Task: estimate the r2SCAN meta-GGA result for the (11-20) surface of BaSn5 (space group P6/mmm) (8.0 Å film) (remark: doubtful).
Answer: density of states N(E) averaged over approximately EF ± 0.2 eV 0.633 states/eV per atom

Q: What does DFT (PBE) give for the (11-20) surface of Pb2SeTe (space group R-3m) (8.9 Å film)?
A: The E_vac − E_CBM is 3.76 eV.